Computed values

With PBEsol on rescaled r2SCAN geometries, we obtain for I at a vacancy trap on the N sublattice of Ti2N (titanium nitride) (space group P4_2/mnm, #136) (remark: not checked against measurements; the lowest interstitial has a host atom off its site, which may take a high barrier to reach; in the undisturbed crystal it would dissolve less, bind to vacancies more strongly and perhaps move faster; the small cell strains the interstitial, raising its energy) a log₁₀(N_vac/N_host) for a trapped I fraction of 0.5 at T = 100 °C of -18.2, a log₁₀(N_vac/N_host) for a trapped I fraction of 0.5 at T = 400 °C of -10.3 and a log₁₀(N_vac/N_host) for a trapped I fraction of 0.5 at T = 800 °C of -6.6.

Calculations on an O atom (bonded to 1 In and 2 Ga; 3.19 Å from the defect) at an O vacancy (charge 0; the missing O was bonded to 1 In and 2 Ga; nearest metals Ga at 1.6 Å, Ga at 2.1 Å, In at 2.2 Å, Ga at 3.0 Å and Ga at 3.3 Å) in amorphous In-Ga oxide (In:Ga = 1:5) with DFT-r2SCAN (remark: not checked against measurements; a learned potential made the glass; with the core hole its sign may differ) yield an initial-state O 1s binding energy relative to the average for oxygen in the defect-free film of -0.50 eV and a ΔE_B(O 1s, initial state) with respect to the same site in the defect-free cell of -0.32 eV.

With harmonic transition-state theory on RPBE//rev-vdW-DF2, we obtain for the reaction CH3CH2OH* → CH3CHOH* + H* on Ru(0001) precovered with 2.0 CH2CHCHCH2 per nm² (1.02 nm² cell) a log10 of the reverse reaction rate per site in s⁻¹ at unit coverages and 300 °C of 6.8.

With HSE06 + a hydrogenic model with r2SCAN's band mass, we obtain for Al on Mg's site in MgZnSe2 (space group P-4m2) (an ordered alloy) (remark: the host's gap may be too narrow; this method missed its lab check) a donor level (+/0) above E_v of 2.90 eV and a donor level (+/0) below E_c of 0.04 eV.

With r2SCAN on r2SCAN+rVV10 geometries, we obtain for one Kr atom in amorphous GeSe2 (at one cell's lowest site, centred 3.57 Å from the nearest atom of the undisturbed glass, closest contact Kr to Se 3.72 Å) (remark: not checked against measurements; a learned potential made the glass) an E_sol (vs. free gas, < 0 if bound) of -0.01 eV.

Calculations on Hf substituted for one Si atom 5.4 Å below the Si-terminated C49-TiSi2(021) surface (lattice constants in the order a < c < b) with rev-vdW-DF2 (remark: this method missed its lab check on pure metals; the real surface would probably be partly covered by its own adatoms) yield a substitution energy of Hf for Si relative to bulk Hf and bulk Si of 1.28 eV.

With r2SCAN ΔSCF, we obtain for an O atom (neighbours Ga at 1.96 Å (which has 4 O), In at 2.09 Å (5 O), In at 2.17 Å (5 O), Zn at 2.25 Å (5 O); 1.8 Å from the defect) at an O vacancy (charge +2; the missing O was bonded to 2 In and 1 Ga; nearest metals In at 2.0 Å, Ga at 2.1 Å, Ga at 2.5 Å, In at 2.7 Å and Ga at 3.3 Å) in amorphous phase of InGaZnO4 (3 K/ps quench) (remark: not checked against measurements; a learned potential made the glass; without the cell's charged background, about 0.2 eV higher per unit of positive charge) an O 1s XPS binding energy shift vs. the mean over O atoms in the defect-free film of 0.43 eV.

With r2SCAN+rVV10, we obtain for the band of the bend of OH bonded to Hf (2 modes per cell) at the reacting site before the step Hf-O-H* + Ti(OMe)4 → Hf-O-Ti(OMe)3* + MeOH (earlier: HfCl4 binds at O-H and loses Cl as HCl, then H2O replaces the grafted group's Cl with OH, releasing HCl (three times)) on hydroxylated (101) face of α-cristobalite SiO2 with 4.9 OH nm⁻² present as single silanols (cell covering 1.6 square nanometres) (remark: such values missed their lab check in r2SCAN+rVV10; less sure, as it couples to atoms that were held) a harmonic wave number of the lowest-energy mode in the band of 625 1/cm and a harmonic vibrational frequency of the band's highest mode of 653 1/cm.

With rev-vdW-DF2, we obtain for RhCl(CO)/Rh(100) a Bader charge on the adsorbate (net) of -0.43 e, a ΔΦ_ads at an area of 1.16 nm² per adsorbate of 0.21 eV and a highest harmonic vibrational frequency of the adsorbate of 1809 1/cm.

With DFT-HSE06, we obtain for Zn at the Si position in zircon (ZrSiO4) (remark: the host's gap may be too narrow) a double acceptor level (-/2-) above E_v of 1.46 eV and a double acceptor level (-/2-) below E_c of 5.00 eV.

With binary-encounter-Bethe (BEB) theory on G0W0 levels//ωB97X-D3(BJ), we obtain for gaseous Ir(EtCp)(C2H4) (name: (ethylcyclopentadienyl)(ethylene)iridium) (remark: not checked against measurements) an electron-impact total ionization cross section (TICS) at 8 eV of 0.336 Å², an electron-impact total ionization cross section (TICS) at 10 eV of 1.86 Å², an electron-impact total ionization cross section (TICS) at 12 eV of 3.87 Å², an electron-impact total ionization cross section (TICS) at 15 eV of 7.68 Å², an electron-impact total ionization cross section (TICS) at 20 eV of 14.7 Å² and an electron-impact total ionization cross section (TICS) at 30 eV of 24.2 Å².

With DD-r2SCAN, we obtain for F at the O position in HfSiO4 (space group I4_1/amd, #141) (total magnetization (μB): 0 for q = +1, 1 for q = 0) (remark: one charge is never the lowest (negative U); one vibration describes it poorly; such values missed their lab check) a S (q = +1, from the q = 0 geometry) of 54, a ħΩ (charge +1, +1/0 configuration coordinate) of 63 meV, a S (q = 0, from the q = +1 geometry) of 25, a ħΩ (charge 0, +1/0 configuration coordinate) of 42 meV and a PL FWHM (0 K, hole capture, initial charge 0) of 0.66 eV.

With r2SCAN+rVV10, we obtain for a Si atom (in SiH3; bonded to 3 H, and to Pt of the surface) of the adsorbed product of the step SiH4 → SiH3* + H* on pristine platinum (111) substrate (at a coverage of 0.94/nm²) (remark: the program warned about the relaxation's electronic state; the product may have lower forms) a Si-H bond distance of 1.49 Å, an adsorbate–surface Si–Pt bond length of 2.31 Å and a height relative to the topmost heavy atom of the surface before adsorption of 2.4 Å.

With r2SCAN+rVV10, we obtain for a loss peak (mostly the antisymmetric C-H stretch of CH3 bonded to Si) in the infrared difference spectrum (after less before, reacting groups only, field normal to the surface, 20 cm-1 line width) of the step O-SiMe3* + ZnEt2 → O-ZnEt* + SiMe3Et (earlier: SiMe3(NMe2) binds at O-H and loses NMe2 as HNMe2) on hydroxyl-terminated α-Al2O3(0001) (15.3 μ-OH/nm²) (cell covering 1.4 square nanometres) (remark: not checked against measurements; the product may have lower forms) an infrared (IR) absorption intensity lost per simulation cell, as for one line of the same height of 30 km/mol.

With RPBE, we obtain for the C-vacancy pair (C_i–V_Mo) in intermetallic Al8Mo3 (space group C2/m, #12) (vacancy on the 4i Mo site, in a hole beside the vacant site, cell with β = 101°) (remark: not checked against measurements) a ΔE_f relative to the most stable C site (Al-rich limit set by E_f = 0 for a native defect) of 0.24 eV, a ΔE_f relative to the most stable C site (Mo-rich limit set by E_f = 0 for a native defect) of 2.61 eV and an E_f − E_f,min for C sites at mid-range chemical potentials of 1.43 eV.

With binary-encounter-Bethe (BEB) theory on G0W0 levels//ωB97X-D3(BJ), we obtain for gaseous TiPhCl3 (name: trichloro(phenyl)titanium) (remark: not checked against measurements) an electron-impact total ionization cross section (TICS) at 70 eV of 27.3 Å², an electron-impact total ionization cross section (TICS) at 100 eV of 26.4 Å², an electron-impact total ionization cross section (TICS) at 200 eV of 20.7 Å², an electron-impact total ionization cross section (TICS) at 500 eV of 12.0 Å² and an electron-impact total ionization cross section (TICS) at 1000 eV of 7.26 Å².

Calculations on an O atom (bonded to 4 In; 3.21 Å from the defect) at an O vacancy with one H 3.8 Å away (charge -1; as H on metal; the missing O was bonded to 3 In and 1 Zn; the metals nearest to the vacant site are Zn at 1.8 Å, In at 1.8 Å, In at 2.2 Å, Zn at 2.9 Å and In at 3.2 Å) in amorphous In-Zn oxide (In:Zn = 2:1) with DFT-r2SCAN (remark: such values missed their lab check; a learned potential made the glass; it may ionize in a larger cell; metals trap two of the electrons, and in HSE06 such forms are almost never as stable as charge +1) yield a C_Q(¹⁷O) of -2.21 MHz and an asymmetry parameter η of the electric field gradient tensor of 0.39.

With PBE0-D3(BJ)//ωB97X-D3(BJ), we obtain for the bimolecular gas-phase abstraction step CH3 + SiCl(CH3)3 → CH4 + SiCl(CH2)(CH3)2 (remark: the same calculation in ωB97M-V missed its lab check on activation energies) a ΔH‡(298 K) relative to separated reactants on the doublet surface of 36.1 kJ/mol.

With DFT-r2SCAN, we obtain for an O atom (bonded to 1 In and 2 Ga; 2.53 Å from the defect) at an O vacancy holding one H (charge +1; as H on metal; the missing O was bonded to 3 Ga; nearest metals Ga at 1.7 Å, Ga at 1.9 Å, Ga at 2.4 Å, Ga at 3.6 Å and Ga at 3.8 Å) in amorphous In-Ga-Zn-O (In:Ga:Zn = 1:4:1) (remark: not checked against measurements; a learned potential made the glass; without the cell's charged background, about 0.2 eV higher per unit of positive charge; with the core hole its sign may differ) an initial-state O 1s binding energy relative to the average for oxygen in the defect-free film of 0.19 eV and a ΔE_B(O 1s, initial state) with respect to the same site in the defect-free cell of 0.48 eV.

Calculations on oxygen interstitial near the heterointerface of an amorphous HfO2 film on amorphous Al2O3 (1.5 Å inside a-Al2O3 from interface 1, coordinated by 2 O (q = +2) or by 2 Al and 1 Hf (q = -2)) with TASK (remark: one site in one model; one charge is only metastable; the same calculation in HSE06 missed its lab check) yield a defect level (+2/+1) above E_V of a-HfO2 of -1.02 eV.

Calculations on the wet-etch step in which HF in water breaks the In-P bond of the InP cluster model In(OH)2(H2O)-PH2 (microsolvated by 6 extra waters, 1 mol/L etchant, metal binds the entering ligand first) with ωB97M-V/C-PCM//B3LYP-D4 (remark: this method missed its lab check; no saddle was found, so a constrained structure stands in for it; includes the metal's uptake of water; the metal may hold too few waters) yield a ΔG(separated reactants → In-P cleavage TS3) at 25 °C of -23.1 kJ/mol.

With ωB97X-D3(BJ), we obtain for the PtF6 + CH3CH2OH → Pt(CH3CH2O)F5 + HF TS (protolysis, gas phase) (step 2 of 2 on the triplet surface) an interatomic distance R(Pt-F) for the bond cleaved during the reaction of 2.37 Å, a Mayer bond order of the reaction's scissile Pt–F bond of 0.22, an interatomic distance R(H-O) for the bond cleaved during the reaction of 3.35 Å, a Mayer bond order of the reaction's scissile H–O bond of 0.00, a Pt-O bond distance (bond that forms during the reaction) of 2.78 Å and a MBO(Pt–O) for the bond formed during the reaction of 0.12.

With RPBE, we obtain for N migration along the Σ5 (310)[001] symmetric tilt grain boundary in fcc Ir (remark: the same calculation in r2SCAN missed its lab check) an interstitial N migration energy along [001] of 0.82 eV and an interstitial N migration energy along [1-30] of 0.88 eV.

With r2SCAN ΔSCF on HSE06 geometries, we obtain for an O atom (bonded to 2 Si at 1.59 to 1.72 Å with an angle of 149°; 2.3 Å from the defect's centre; 1.4 Å into the amorphous SiO2 from the Si/SiO2 interface at the channel's lower face) at interstitial H (charge -1; 2.5 Å into the amorphous SiO2 from the SiO2/Hf0.5Zr0.5O2 interface nearest the channel's lower face) in a stack of Hf0.5Zr0.5O2/SiO2 bilayer on (001) silicon (remark: atoms' shifts narrowly missed their lab check; one small model of the interface; atoms move off their sites) an O 1s binding energy shift with respect to the same atom without the defect of -1.83 eV.